{"formula": "monoclinic HfO2", "sg": "P21/c", "case": "N on O's site next to Sr on Hf's site", "xc": "r2SCAN", "remark": "the host may rearrange around N_O(+3); the host may rearrange around Sr_Hf(0)", "E_b for N_O (q = +3) + Sr_Hf (q = 0) -> (N_O–Sr_Hf) (q = +3) (> 0 is attractive) [eV]": 2.97}
{"formula": "alpha-alumina", "sg": "R-3c, No. 167", "case": "(F_O + Hf_Al) complex", "xc": "r2SCAN", "remark": "some electrons of F_O–Hf_Al(-3) may be the host's own; some electrons of Hf_Al(-2) may be the host's own", "E_b for F_O (q = -1) + Hf_Al (q = -2) -> (F_O–Hf_Al) (q = -3) (> 0 is attractive) [eV]": 2.75}
{"formula": "monoclinic ZrO2", "sg": "P21/c", "case": "La on Zr's site next to La on Zr's site", "xc": "r2SCAN", "remark": "the host may rearrange around La_Zr–La_Zr(+2); the host may rearrange around La_Zr(+1)", "E_b for La_Zr (q = +1) + La_Zr (q = +1) -> (La_Zr–La_Zr) (q = +2) (> 0 is attractive) [eV]": 0.13}
{"formula": "low quartz (silica)", "case": "(Al_Si + Mg_Si) complex", "xc": "HSE06", "remark": "the host may rearrange around Al_Si–Mg_Si(+2); the host may rearrange around Mg_Si(+1); a lower state of Mg_Si(+1) may be missing", "E_b for p-type limit, E_F = E_v (> 0 is attractive) [eV]": 1.99}
{"formula": "monoclinic ordered Hf0.5Zr0.5O2", "sg": "Pc, No. 7", "case": "(Mg_Hf + Y_Zr) complex, compositionally ordered alloy", "xc": "HSE06", "remark": "the host may rearrange around Mg_Hf–Y_Zr(0); the host may rearrange around Mg_Hf(0)", "E_b for neutral defects (> 0 is attractive) [eV]": 0.94}
{"formula": "hexagonal gallium nitride", "case": "(Ca_Ga + Sn_Ga) complex", "xc": "HSE06", "E_b for Ca_Ga (q = 0) + Sn_Ga (q = +1) -> (Ca_Ga–Sn_Ga) (q = +1) (> 0 is attractive) [eV]": 0.18, "E_b for Ca_Ga (q = -1) + Sn_Ga (q = +1) -> (Ca_Ga–Sn_Ga) (q = 0) (> 0 is attractive) [eV]": 0.44}